First-principles data

| compound | system | functional | remark | E_rem, lowest value among the sites found, any ligands sourced from the surface [eV] |
|---|---|---|---|---|
| Si(100)-(2×1):H (one H on each dimer atom) after adsorbing 5.1 HCl per nm² | removal of one surface atom as SiCl4(g), 1.18 nm² cell | RPBE//r²SCAN+rVV10 | not checked against measurements; a rebuilt layer, which a real surface needn't reach; an upper bound | 1.36 |
| clean Cu(100) surface after uptake of 11.8 I atoms/nm² | removal of one surface atom as CuI(g), 1.01 nm² cell | RPBE//r²SCAN+rVV10 | not checked against measurements; a rebuilt layer, which a real surface needn't reach; an upper bound; r2SCAN+rVV10's magnetism here may be an artefact | 1.39 |
| clean Al(111) surface after uptake of 10.9 N atoms/nm² | removal of one surface atom as Al(g), 0.83 nm² cell | r²SCAN+rVV10 | not checked against measurements; a rebuilt layer, which a real surface needn't reach; an upper bound | 4.83 |